According to r²SCAN+rVV10, C₁₂H₈FeMoN₂O₄ [P2₁/m] has an n-type DOS effective mass of 8.2 m_e, a 300 K effective density of conduction-band states N_C of 5.9e+20 cm^-3, an energy of the next same-spin conduction band above the lowest conduction band of 0.00 eV, an energy offset to the CBM of the other spin channel of 0.18 eV, an effective mass of holes of 4.4 m_e and a density of states effective mass of holes of 3.2 m_e.

According to r²SCAN+rVV10, Na2ThSnSe4 [P2/m] has an n-type DOS effective mass of 1.3 m_e, a 300 K effective density of conduction-band states N_C of 3.6e+19 cm^-3, a ΔE to next CB of 0.47 eV, an effective mass of holes of 0.76 m_e, a density of states effective mass of holes of 2.3 m_e and an effective DOS N_v (T = 300 K) of 8.5e+19 cm^-3.